First-principles data

When ordered Mg0.5Hg0.5Te in #39 is calculated with SevenNet-0 (machine-learned potential), the Hill shear modulus is 11.05 GPa, the E_Hill is 30.02 GPa, the maximum zone-centre vibrational frequency of the computational cell is 247.6 cm-1, the E − E(I-42d ordering) is -4.053 meV per atom, the ν_VRH is 0.358 and the longitudinal acoustic velocity (polycrystalline average) is 2.997 km/s. We ran r²SCAN on Ca2V2Ni11Pd in #139 (external pressure of 2 GPa) and found that its volumetric change is -1.317 %. When Zr2S in #194 (external pressure of 2.5 GPa) is calculated with HSE, the calculated energy band gap is 0.00 eV. When SrMg2Ag in #63 is calculated with PET-OMat-S (machine-learned potential), the minimum optical phonon frequency ω_min at the Γ point (imaginary modes negative) is 52.46 cm-1. We ran GLLB-SC on K2NiF4-type Sr2TiO4 (+4.5% uniaxial deformation along [110], cell otherwise fixed) (remark: doubtful) and found that its average electron effective mass is 0.83 m₀. We ran HSE on Sr2BiTaO6 in #225 (keeping the Ba2BiTaO6 lattice) and found that its calculated direct gap E_g,dir is 3.431 eV and its hole eff. mass (directional harmonic avg.) is 0.346 m₀. We ran HSE on Au2CuAs in #123 and found that its calculated energy band gap is 0.00 eV. We ran MACE-MPA-0 (machine-learned potential) on Fe3Cu2 in #166 (remark: not the ground state) and found that its minimum optical phonon frequency ω_min at the Γ point (imaginary modes negative) is 55.82 cm-1. We ran HSE on MnNi3Se2S2 in Cmm2 and found that its calculated energy band gap is 0.00 eV. We ran PET-OMat-S (machine-learned potential) on Cu8GaGe2 in #71 and found that its average volume per atom is 13.2 Å³ per atom. We ran N12 on YCrPt6 in #123 and found that its DOS within ~0.2 eV of E_F is 1.079 states/eV per atom, its spin polarization near E_F is 48.87 % and its largest on-site spin moment is 2.517 μ_B. When FeCo2Rh in #25 is calculated with r²SCAN (remark: not the ground state), the DOS within ~0.2 eV of E_F is 0.761 states/eV per atom, the average Fermi velocity is 3.550 10⁵ m/s, the spin polarization near E_F is -58.80 % and the largest on-site spin moment is 3.129 μ_B. When α-NaHg (external pressure of 2 GPa) is calculated with GGA-PBEsol, the longest center-to-vertex distance in the Na coordination polyhedron is 4.353 Å and the volumetric change is -8.986 %. When ZrNbMn2 in #123 is calculated with GGA-PBEsol, the average volume per atom is 14.7 Å³ per atom. When CaAlF5 in #71 is calculated with r²SCAN, the formation energy is -4.04 eV atom⁻¹. When LaInWO6 in #149 is calculated with GGA-PBEsol (remark: doubtful), the hole eff. mass (directional harmonic avg.) is 1.906 m₀. When Ru3CoPtNi in #99 (keeping the Fe3CoPtNi lattice) is calculated with GGA-PBEsol, the average nearest-neighbour interatomic distance is 2.484 Å and the ⟨d⟩ from the Ru site to its 12 NNs is 2.567 Å. When Ta7Ni in #139 is calculated with r²SCAN, the calculated density is 16.08 g/cm³, the average nearest-neighbour interatomic distance is 2.791 Å, the a-axis length is 4.555 Å, the lattice parameter c is 13.20 Å and the ⟨d⟩ from the Ni site to its 8 NNs is 2.785 Å. When Ru7Ir3 in #187 is calculated with PET-OMat-S (machine-learned potential), the average volume per atom is 14.0 Å³ per atom. When Sc3TlO in #221 is calculated with LAK, the DOS within ~0.2 eV of E_F is 0.689 states/eV per atom. We ran GGA-PBEsol on HfGeN2O in #9 (-1.5% biaxial (001) strain at constant perpendicular cell length) and found that its calculated energy band gap is 3.49 eV. We ran MACE-MPA-0 (machine-learned potential) on MgTaCo2 in #225 and found that its formation energy is -0.14 eV atom⁻¹. We ran CAM-B3LYP on ScGa2BN4 in #160 and found that its calculated direct gap E_g,dir is 6.956 eV. When MnIr3Al2 in #164 is calculated with GGA-PBEsol, the a-axis length is 4.233 Å, the lattice parameter c is 5.189 Å, the calculated density is 14.14 g/cm³, the average nearest-neighbour interatomic distance is 2.582 Å, the distance from manganese to the closest atom in its first coordination shell is 2.594 Å and the longest center-to-vertex distance in the Mn coordination polyhedron is 2.600 Å.